When KMgP (space group P4/nmm) is calculated with r2SCAN+rVV10, the B0 is 35 GPa.

We ran LDA on AuGa (space group Pnma) and found that its B0 is 119 GPa.

We ran r²SCAN on Ti5VC6 (space group C2/m) and found that its B0 is 273 GPa.

We ran r2SCAN+U on Mn4OF6 (space group P4_2/nmc) and found that its B0 is 110 GPa.

When Sr3Al2As4 (space group C2/c) is calculated with r2SCAN+rVV10, the B0 is 51 GPa.

When HfZr5N6 (space group P6_3/mcm) is calculated with PBEsol, the B0 is 268 GPa.

We ran r2SCAN+rVV10 on MgRuSn4 (space group I4/mcm) and found that its B0 is 89 GPa.

When CeMnNi4 (space group F-43m) is calculated with r²SCAN, the B0 is 146 GPa.

When YZnPO (space group R-3m) is calculated with r²SCAN, the B0 is 108 GPa.

We ran r2SCAN+U on K3FeO3 (space group C2/m) and found that its B0 is 43 GPa.

When NbW4 (space group R-3m) is calculated with r2SCAN+rVV10, the B0 is 295 GPa.

We ran r²SCAN on CaGe2 (space group P-3m1) and found that its B0 is 57 GPa.